formula & case & method & remark & est. post-escape outward K.E. of SiCl (recoil energy 8.435 eV) [eV] & est. post-escape outward K.E. of SiCl (recoil energy 8.899 eV) [eV] \\
\hline
hydrogen-terminated silicon (111) surface (one H per topmost atom) after replacing 7.8 hydrogen atoms per square nanometer with chlorine & recoil ejection of SiCl from the surface, surface-normal impulse toward the vacuum on all of SiCl, linked to the slab by 3 Si–Si bonds, its Si located 2.06 Å below the uppermost atom, 1.15 nm² cell at 0 K & r2SCAN molecular dynamics & not checked against measurements & 0.13 & 0.61 \\